According to PBEsol+DMFT at 600 K with a fixed double counting, Ti₂CoSe₄ (C2/m) (double counting: fixed, kelvin: 600) has a magnetic ions' share of the states at the poorer edge of the gap by DMFT, taken as 0 if there is no gap or a wide band sets it of 0.0 %.
According to r²SCAN+rVV10, TeSe (P1) has a density of 5.66 g/cm³, an energy above competing phases of 2 meV/atom and a cohesive energy of 2.60 eV/atom.
According to DFT-r2SCAN, InZnLu (P6₃mc) has a volume of 21.4 Å³ per atom.
At the DFT-HSE06 level, Cs2Cu2TiSe4 (P42/mcm) shows a calculated least direct gap of 2.67 eV.
At the DFT-PBE level, hexagonal antiperovskite AuCs₃O (P6₃/mmc) shows a density of 4.97 g/cm³, an energy above competing phases of -37 meV/atom and a cohesive energy of 2.42 eV/atom.
According to DFT-r2SCAN, Ac₄O₅Te (I4̄m2) has a density of 8.16 g/cm³, an energy above competing phases of 61 meV/atom and a cohesive energy of 6.43 eV/atom.
According to r²SCAN+rVV10, Gd₂GeCl₂ (P3̄m1) has a density of 5.67 g/cm³, an energy above competing phases of -22 meV/atom and a cohesive energy of 4.96 eV/atom.
According to DFT-r2SCAN, Ta₃O₇F (Cmmm) has a volume of 12.2 Å³ per atom.